Computed values

formula, space group, system, functional, volume [Å³ per atom]
Al2InNAs2, P3m1, -, PET-OMat-S (machine-learned potential), 21
AuBaGe3, I4mm, -, PBEsol, 22
La2AuGe, Fm-3m, -, PBEsol, 26
MgHg4STe4, Imm2, -2% uniaxial strain along [001], PBEsol, 32